* orthorhombic Mg4AuSn2 (Cmmm, orthorhombic), Mössbauer signal from 119Sn nuclei: r²SCAN chemical isomer shift of tin relative to SnO2 or CaSnO3 2.32 mm/s, tin quadrupole splitting Δ 1.36 mm/s, V_zz at the Sn nucleus -14.4 ×10²¹ V/m², Sn quadrupolar asymmetry parameter η_Q 0.93